Calculated properties

r2SCAN+U run on WMoO6 in P2_1/m finished: ρ = 6.03 g/cc, signed distance to the hull of all other phases (positive above) = 58 meV/atom